DFT results

Cs2RbInI4 (P2/m), Mg substituting for In, 1 in 4; hybrid DFT (HSE06); a-axis lattice constant 9.167 Å; unit cell dimension b 5.303 Å; unit-cell edge length c 9.206 Å; mean distance between the dopant and its 6 nearest neighbours 3.484 Å; change in average atomic volume -1.046 %
Ba<sub>3</sub>Ca (P4/mmm, No. 123); DFT (r2SCAN); a-axis lattice constant 5.021 Å; unit-cell edge length c 9.456 Å; ρ 3.149 g/cm³; mean NN distance 4.224 Å; shortest interatomic contact 4.182 Å
Sc3SeS2 (Immm); DFT (r2SCAN); a-axis lattice constant 3.744 Å; unit cell dimension b 5.295 Å; unit-cell edge length c 11.24 Å; ρ 4.143 g/cm³; mean NN distance 2.589 Å; shortest interatomic contact 2.566 Å
CdSbP (C2, No. 5), substitutional Sn impurity at the Sb site, 1 in every 8 substituted; DFT (r2SCAN); a-axis lattice constant 4.806 Å; unit cell dimension b 11.59 Å; unit-cell edge length c 6.165 Å; mean distance between the dopant and its 4 nearest neighbours 2.810 Å; change in average atomic volume -0.679 %
Zr5Ru (P4/mmm), Y substituting for Zr (site 3 of 3), 1 in 20; DFT (r2SCAN); a-axis lattice constant 3.271 Å; unit-cell edge length c 12.06 Å; mean distance between the dopant and its 12 nearest neighbours 3.256 Å; change in average atomic volume 1.252 %
B20 PtAl; DFT (r2SCAN); a-axis lattice constant 4.879 Å [experiment: a = 4.866 Å (FeSi type)]
Li<sub>4</sub>UO<sub>5</sub> (I4/m, No. 87), substitutional H impurity at the O site (next to 5 Li and 1 U), 1 in every 20 substituted; DFT-PBEsol; a-axis lattice constant 6.716 Å; unit-cell edge length c 4.402 Å; mean distance between the dopant and its 6 nearest neighbours 2.252 Å; change in average atomic volume 0.741 %
epsilon-FeSi-type nickel monosilicide, substitutional Hf impurity at the Ni site, 1 in every 16 substituted; DFT (r2SCAN); a-axis lattice constant 4.527 Å; mean distance between the dopant and its 7 nearest neighbours 2.568 Å; change in average atomic volume 4.239 %
Tl<sub>3</sub>FeCl<sub>5</sub> (Fmmm, No. 69), substitutional Cd impurity at the Tl site (9-fold site), 1 in every 12 substituted; DFT-PBEsol; a-axis lattice constant 11.56 Å; unit cell dimension b 11.33 Å; unit-cell edge length c 14.53 Å; mean distance between the dopant and its 9 nearest neighbours 3.142 Å; change in average atomic volume -1.776 %
TiSi<sub>2</sub> (titanium disilicide) (P3<sub>2</sub>12, No. 153), substitutional Ag impurity at the Ti site, 1 in every 9 substituted; DFT (r2SCAN); a-axis lattice constant 4.726 Å; unit-cell edge length c 6.566 Å; mean distance between the dopant and its 10 nearest neighbours 2.777 Å; change in average atomic volume 1.083 %
In<sub>3</sub>GaSe<sub>2</sub>S<sub>2</sub> (P3m1, No. 156), substitutional As impurity at the S site (site 4 of 4), 1 in every 12 substituted; r²SCAN+D3(BJ); a-axis lattice constant 3.896 Å; unit-cell edge length c 32.66 Å; mean distance between the dopant and its 3 nearest neighbours 2.561 Å; change in average atomic volume 0.447 %
K<sub>2</sub>BaThS<sub>4</sub> (P2/m, No. 10), substitutional Br impurity at the S site (next to 2 Ba, 3 K and 1 Th), 1 in every 16 substituted; DFT (r2SCAN); a-axis lattice constant 7.716 Å; unit cell dimension b 4.318 Å; unit-cell edge length c 7.764 Å; mean distance between the dopant and its 6 nearest neighbours 3.271 Å; change in average atomic volume 0.187 %
BaRuRhP2 (I-4m2); DFT (r2SCAN); a-axis lattice constant 3.978 Å; unit-cell edge length c 12.61 Å; ρ 6.715 g/cm³; mean NN distance 2.544 Å; Ru–neighbour distance averaged over the 4 closest atoms 2.325 Å
BaSe<sub>2</sub>S (P-42<sub>1</sub>m, No. 113), substitutional Rb impurity at the Ba site, 1 in every 8 substituted; DFT (r2SCAN); a-axis lattice constant 7.224 Å; unit-cell edge length c 4.365 Å; mean distance between the dopant and its 12 nearest neighbours 3.575 Å; change in average atomic volume 1.141 %
ZnAl<sub>6</sub>SnN<sub>8</sub> (P-42m, No. 111); DFT (r2SCAN); a-axis lattice constant 4.487 Å; unit-cell edge length c 8.859 Å
ScHf3N2 (P-3m1); DFT (r2SCAN); a-axis lattice constant 6.464 Å; unit-cell edge length c 5.183 Å